Computed values

## bare Cu(111), reaction C4H10N* + H2 → BuNH2 + H* at a full inhibitor layer of butylamine (bound by BuNH2 → C4H10N* + ½ H2; 6.1 per nm²), 1.48 nm² cell
RPBE//r2SCAN+rVV10 results
remark: r2SCAN+rVV10 missed its lab check on layers' densities and losses
reaction energy (from the separated reactants to the adsorbed products): -0.42 eV
reaction energy (from the separated reactants to the separated products): -1.58 eV
reaction energy (from the separated reactants to the separated products, with the surface annealed): -1.69 eV
desorption energy of the gaseous product: -1.17 eV

## amorphous Al2O3 with 7.2 OH per nm², reaction O-H* + Mo(PhEt)2 → O-Mo(PhEt)(PhEt·H)* (Mo(PhEt)2 = bis(ethylbenzene)molybdenum) at a full inhibitor layer of bis(dimethylamino)dimethylsilane (bound by SiMe2(NMe2)2 + H* → SiC4H12N* + C2H7N; 1.8 per nm²), 1.11 nm² cell
optB88-vdW//r2SCAN+rVV10 results
remark: not checked against measurements; a spectator ligand has slipped on or left its metal; one patch of a glass that a learned potential made; the slab has a lower form
reaction energy (from the separated reactants to the adsorbed products): 0.64 eV

## otherwise Cl-covered Si(001)-2×1, reaction CH3* + H* → CH4(g) (recombinative desorption) at the two atoms of one dimer (Ge-CH3 and Ge-H), 2.36 nm² cell
RPBE//r2SCAN+rVV10 results
remark: not checked against measurements
reaction energy (to the separated products): 0.55 eV
reaction energy (to the adsorbed products, before desorption): 0.65 eV
desorption energy of the gaseous product: -0.10 eV

## clean tungsten (110) surface, reaction C2H3O2* + H2O → AcOH + OH* at a full inhibitor layer of acetic acid (bound by AcOH → C2H3O2* + ½ H2; 7.4 per nm²), slab cell with a surface area of 1.48 nm²
optB88-vdW//r2SCAN+rVV10 results
remark: r2SCAN+rVV10 missed its lab check on layers' densities and losses
reaction energy (from the separated reactants to the adsorbed products): 1.00 eV
reaction energy (from the separated reactants to the separated products): 1.14 eV
reaction energy (from the separated reactants to the separated products, with the surface annealed): 0.64 eV
desorption energy of the gaseous product: 0.15 eV

## CH<sub>3</sub>CH<sub>2</sub>CH<sub>2</sub>CH(ads) → CH<sub>3</sub>CH<sub>2</sub>CH<sub>2</sub>C(ads) + H(ads) on the Ir(211) surface
RPBE//rev-vdW-DF2 results
remark: not checked against measurements
reaction energy (each species adsorbed separately): -0.46 eV

## MoOCl<sub>2</sub>(ads) → MoOCl(ads) + Cl(ads) on the Mo(111) surface
optB88-vdW//rev-vdW-DF2 results
remark: this method puts whole depositions too far uphill
reaction energy (each species adsorbed separately): -0.15 eV

## OH-terminated amorphous Ta<sub>2</sub>O<sub>5</sub> (4.7 OH nm⁻²), reaction O-H* + Hf(NMe2)4 → O-Hf(NMe2)3* + HNMe2 (Hf(NMe2)4 = tetrakis(dimethylamido)hafnium), slab cell with a surface area of 1.27 nm²
optB88-vdW//r2SCAN+rVV10 results
remark: not checked against measurements; one patch of a glass that a learned potential made; the slab has a lower form
reaction energy (from the separated reactants to the adsorbed products): -2.70 eV
reaction energy (from the separated reactants to the separated products): -1.82 eV
desorption energy of the gaseous product: 0.87 eV

## reaction SiF* → F* + Si* on Si/Ti-terminated C54-TiSi2(131) (axes a < b < c)
optB88-vdW//rev-vdW-DF2 results
remark: not checked against measurements
reaction energy (each species adsorbed separately): -0.91 eV

## amorphous MgSiO3, reaction Si-O + H2O → Si-OH + H-O of one molecule with one Si-O bond, mean over 3 typical bonds
r2SCAN+rVV10 results
remark: this method missed its lab check on reaction energies; a learned potential made the glass; the search is unsure in glasses with a metal; at some sites the attacked bond doesn't fully break
reaction energy (from the free gas and the empty glass, negative if favourable): 0.64 eV

## the reaction Ni(EtCp)* → Ni* + (EtCp)* on Al/Ni-terminated NiAl(110)
r2SCAN+rVV10//rev-vdW-DF2 results
remark: this method puts whole depositions too far uphill
reaction energy (each species adsorbed separately): 1.56 eV

## H atom transfer from adsorbed PH<sub>2</sub> to the Si-terminated NiSi<sub>2</sub>(111) surface, leaving PH*
optB88-vdW//rev-vdW-DF2 results
remark: not checked against measurements
reaction energy (each species adsorbed separately): -0.11 eV

## Ta(CH<sub>3</sub>NCH<sub>2</sub>)* → Ta* + CH<sub>3</sub>NCH<sub>2</sub>* step on aluminum-terminated Al<sub>3</sub>Ta(110)
optB88-vdW//rev-vdW-DF2 results
remark: this method puts whole depositions too far uphill
reaction energy (each species adsorbed separately): 1.06 eV

## reaction Ta((CH3)3CN)(N(CH3)2)2N* → Ta((CH3)3CN)(N(CH3)2)N* + N(CH3)2* on N-terminated ε-TaN(10-11)
r2SCAN+rVV10//rev-vdW-DF2 results
remark: this method puts whole depositions too far uphill
reaction energy (each species adsorbed separately): -1.02 eV

## surface reaction SiHN(C(CH<sub>3</sub>)(NCH<sub>3</sub>))(CH<sub>3</sub>)(ads) → Me-amd(ads) + SiH(ads) on NiSi(111) (Ni/Si termination), Me-amd: N,N'-dimethylacetamidinate
optB88-vdW//rev-vdW-DF2 results
remark: not checked against measurements; the surface itself rearranges
reaction energy (each species adsorbed separately): -0.69 eV

## hydroxylated m-ZrO<sub>2</sub>(-111) surface (4.5 bridging OH/nm²), reaction butanal → C4H8O* (in which its C bonds to the surface's O), slab cell with a surface area of 1.33 nm²
optB88-vdW//r2SCAN+rVV10 results
remark: not checked against measurements
reaction energy (from the separated reactants to the adsorbed products): -1.34 eV

## bond-breaking step that turns adsorbed CH<sub>3</sub>CCHC(CH<sub>3</sub>)O into adsorbed CH<sub>3</sub>CCHCCH<sub>3</sub> plus oxygen adatom on Co/Si-terminated CoSi(100)
optB88-vdW//rev-vdW-DF2 results
remark: not checked against measurements
reaction energy (each species adsorbed separately): -0.13 eV

## OH* → H* + O* on O-precovered Rh(111) (9.9 O atoms/nm²), lateral cell area: 1.01 nm²
RPBE//rev-vdW-DF2 results
remark: not checked against measurements; the layer rearranges into a higher form than its reference, and a lower one may exist; the search may have missed a lower arrangement of the layer; the products may have a lower form, or attract
reaction energy (each species adsorbed separately): 0.82 eV

## AlN(0001) with a mixed 3:1 NH<sub>2</sub>:NH<sub>3</sub> termination, one group on every top Al atom, reaction N-H* + HfCpCl3 → N-Hf(C5H5)Cl2* + HCl (HfCpCl3 = trichloro(cyclopentadienyl)hafnium), slab cell with a surface area of 1.00 nm²
r2SCAN+rVV10 results
remark: not checked against measurements; the polar slab has an unscreened field
reaction energy (from the separated reactants to the separated products): 0.12 eV

## CH<sub>3</sub>CHC* + O* → CH<sub>2</sub>CHC* + OH* on Co(0001)
r2SCAN+rVV10//rev-vdW-DF2 results
remark: not checked against measurements
reaction energy (each species adsorbed separately): -0.04 eV

## FSG (SiOF) with 7 at.% F (modeled as Si<sub>36</sub>F<sub>8</sub>O<sub>68</sub>), reaction Si-F + NH3 → Si-NH2 + HF of one molecule with one Si-F bond, lowest value found among bonds of this type
r2SCAN on r2SCAN+rVV10 geometries results
remark: the same calculation in r2SCAN+rVV10 missed its lab check on reaction energies; the glass is a bond-switching model
reaction energy (from the free gas and the empty glass, with the by-product removed to the gas, negative if favourable): 0.81 eV

## OH-terminated amorphous SiO<sub>2</sub> (4.1 OH nm⁻²), reaction O-[C4H12NSi]* + Hf(MeCp)2Me2 → O-Hf(MeCp)2Me* + [C4H12NSi]Me (Hf(MeCp)2Me2 = dimethylbis(methylcyclopentadienyl)hafnium) at a full inhibitor layer of bis(dimethylamino)dimethylsilane (bound by SiMe2(NMe2)2 + H* → SiC4H12N* + C2H7N; 2.1 per nm²), less one molecule per cell,, slab cell with a surface area of 1.45 nm²
ωB97M-V//r2SCAN+rVV10 results
remark: not checked against measurements; one patch of a glass that a learned potential made; the reference layer relaxed to a lower form; the slab has a lower form
reaction energy (from the separated reactants to the adsorbed products): 0.03 eV
reaction energy (from the separated reactants to the separated products): -0.41 eV

## the reaction RuF2* + H* → RuF* + HF* on Ru(0001)
optB88-vdW//rev-vdW-DF2 results
remark: this method puts whole depositions too far uphill
reaction energy (each species adsorbed separately): 0.38 eV

## stepped (000-1) surface of 4H-SiC (bilayer step height), all other surface sites capped by H, reaction SiCl2(g) → SiCl2* (addition to dangling bonds; the Si atom bridges the two sites) at an atom of a step's edge and the lower terrace's nearest (bare Si and bare C), lateral cell area of 2.62 nm²
RPBE//r2SCAN+rVV10 results
remark: not checked against measurements
reaction energy (from the separated reactants to the product): -2.87 eV

## hydroxylated wurtzite ZnO(0001), with 5.6 bridging OH per nm², reaction O-H* + O-GaEt2* → (O)2GaEt* + C2H6 (later ligand exchange; following O-H* + GaEt3 → O-GaEt2* + C2H6; the grafted Ga is bonded to one O and one OH of the surface), 1.08 nm² cell
ωB97M-V//r2SCAN+rVV10 results
remark: not checked against measurements; the polar slab has an unscreened field
reaction energy (to the separated products, at the best site found): 0.66 eV

## OH-terminated amorphous HfO<sub>2</sub> (6.7 OH nm⁻²), reaction O-H* + Hf(MeCp)2Me(OMe) → O-Hf(MeCp)2(OMe)* + CH4 (Hf(MeCp)2Me(OMe) = methoxo(methyl)bis(methylcyclopentadienyl)hafnium) at a full inhibitor layer of (dimethylamino)trimethylsilane (bound by SiMe3(NMe2) + H* → SiC3H9* + C2H7N; 2.5 per nm²), slab cell with a surface area of 1.19 nm²
ωB97M-V//r2SCAN+rVV10 results
remark: not checked against measurements; a surface atom is drawn up, over an unknown barrier; one patch of a glass that a learned potential made
reaction energy (from the separated reactants to the adsorbed products): -0.47 eV
reaction energy (from the separated reactants to the separated products): -0.56 eV

## Si<sub>36</sub>O<sub>75</sub>H<sub>6</sub> model of amorphous SiO<sub>2</sub> with a 1:6 OH-to-Si ratio, reaction Si-OH + NH3 → Si-NH2 + H2O of one molecule with one Si-OH bond, at one 1.61 Å bond selected for a low transition-state energy, attacked Si coordinated by 4 O, leaving O by 1 H and 1 Si, Si–O–H angle 125°
r2SCAN on r2SCAN+rVV10 geometries results
remark: the same calculation in r2SCAN+rVV10 missed its lab check on reaction energies; the glass is a bond-switching model
reaction energy (from the free gas and the empty glass, with the by-product removed to the gas, negative if favourable): 0.62 eV

## acac ligand loss from Al(C<sub>2</sub>H<sub>5</sub>)<sub>2</sub>(acac)* to give Al(C<sub>2</sub>H<sub>5</sub>)<sub>2</sub>* and acac* on IrAl(110) with Al/Ir termination, acac: acetylacetonate
rev-vdW-DF2 results
remark: this method puts whole depositions too far uphill; a bond is so stretched that an adsorbate may be little more than its pieces
reaction energy (each species adsorbed separately): 0.47 eV

## the reaction H2O* + I* → HI* + OH* on Ni(111)
rev-vdW-DF2 results
remark: not checked against measurements
reaction energy (each species adsorbed separately): 1.53 eV

## hydrogen-passivated silicon (001) 2×1 surface at −3.0% strain parallel to the surface, reaction H(g) + H* → H2(g) (abstraction by a radical) at a surface Si atom, lateral cell area of 2.22 nm²
r2SCAN+rVV10 results
remark: not checked against measurements
reaction energy (from the separated reactants to the separated products): -1.14 eV
reaction energy (from the separated reactants to the adsorbed products, before desorption): -1.18 eV
desorption energy of the gaseous product: 0.03 eV

## β-Si<sub>3</sub>N<sub>4</sub>(0001) with 6.0 OH/nm² and 6.0 NH/nm², reaction Mo(MeCp)(CO)2(NO) → Mo(MeCp)(CO)(NO)* + CO (Mo(MeCp)(CO)2(NO) = dicarbonyl(methylcyclopentadienyl)(nitrosyl)molybdenum), slab cell with a surface area of 1.50 nm²
ωB97M-V//r2SCAN+rVV10 results
remark: not checked against measurements; the slab has a lower form
reaction energy (from the separated reactants to the adsorbed products): 0.15 eV
reaction energy (from the separated reactants to the separated products): 0.24 eV
desorption energy of the gaseous product: 0.09 eV

## Cu<sub>2</sub>O(100) with 5.6 bridging OH/nm² (model of native copper oxide), reaction Mo(CO)6 → Mo(CO)5* + CO, slab cell with a surface area of 1.43 nm²
HSE06-D3(BJ)//r2SCAN+rVV10 results
remark: not checked against measurements
reaction energy (from the separated reactants to the adsorbed products): 0.09 eV
reaction energy (from the separated reactants to the separated products): -0.02 eV
desorption energy of the gaseous product: -0.11 eV

## reaction Al(CH3CH(CH2)CH3)2(EtCp)* → Al(CH3CH(CH2)CH3)(EtCp)* + CH3CH(CH2)CH3* on Al-terminated RuAl(100)
rev-vdW-DF2 results
remark: this method puts whole depositions too far uphill
reaction energy (each species adsorbed separately): -0.02 eV